Computed values

According to DFT (PBEsol), Zn2AgPd (Fm-3m) has a cell volume per atom of 14 Å^3/atom.
According to MACE-MPA-0 (machine-learned potential), Cl substituting for Se (site 4 of 4) in VMo2NbSe8 (P-6m2) (1 in 24) (remark: doubtful: it includes the strain energy of another functional's geometry) has a ΔE_sub of -0.9 eV.
At the hybrid DFT (HSE06) level, Ruddlesden–Popper Sr3Ti2O7 (I4/mmm) shows a calculated widest gap in the density of states around EF of 3.444 eV and a calculated energy gap between occupied and unoccupied states of 3.444 eV. In the lab, Sr3Ti2O7 (I4/mmm) shows a band gap of 3.2 eV (layered perovskite).
At the HISS level, a CuYBC(100) slab (P4/nmm) (8.9 Å film) shows an electronic density of states near the Fermi level (within about 0.2 eV) of 0.246 states/eV per atom.